crystal	space group	system	method	electron work function [eV]
La6PAs5	C2/m	(010) slab, 6.5 Å thick layer	HSE	3.5